Simulation summary

When substitutional silicon on the gallium site complexed with substitutional lithium on the zinc site (Si_Ga–Li_Zn) in InGaZnO4 (P2/m, No. 10) (cation-ordered structure, total magnetic moment 1 μB for q = +1 and 0 μB for q = 0) is calculated with DD-r2SCAN (remark: such values missed their lab check), the effective mode energy in charge state +1, one-dimensional +1/0 configuration coordinate is 26 meV, the lattice relaxation energy in charge state 0, starting from the relaxed structure of charge state +1 is 1.53 eV, the S (q = 0, from the q = +1 geometry) is 45, the effective mode energy in charge state 0, one-dimensional +1/0 configuration coordinate is 31 meV and the full width at half maximum of the emission band at 0 K for electron capture at charge +1 is 0.48 eV.